First-principles data

Compound, Symmetry, Case, Theory, Energy relative to the unstrained cell [meV/atom], "Uniaxial stress, positive in tension [GPa]"
ordered PbS0.5Se0.5, P4/mmm, uniaxially strained by -1% along [001], LAK, 1.084, -1.165